DFT results

With r2SCAN on HSE06 geometries, we obtain for an aluminum-site vacancy in α-Al₂O₃ (charge -2, spin 1/2, about C1 symmetry, nucleus: Al with 6 O at 1.91 to 1.93 Å, part of the defect, 3.76 Å from the atom with the most spin) (remark: the isotropic part lacks core polarization) an isotropic ²⁷Al hyperfine coupling a of -0.60 MHz and an axial ²⁷Al hyperfine coupling b (A∥ = a + 2b) of 0.32 MHz.